α-cristobalite SiO$_2$(101) at a hydroxyl coverage of 4.9 nm⁻² (one OH per silanol Si), reaction O-Si(OEt)3* + N2H4 → O-Si(OEt)2(NHNH2)* + EtOH (co-reactant's ligand exchange; following O-H* + Si(OEt)4 → O-Si(OEt)3* + EtOH; the grafted Si is bonded to one O of the surface), 1.63 nm² cell by transition-state theory on HSE06-D3(BJ)//r2SCAN+rVV10 with a CCSD(T) cluster correction (remark: r2SCAN+rVV10 missed its lab check on barriers; a higher saddle may lie on the way) → log10 of the first-order rate constant in s⁻¹ for barrier crossing from the adsorbed state at 300 °C -1.3, log10 of the first-order rate constant in s⁻¹ for barrier crossing from the adsorbed state at 400 °C 0.6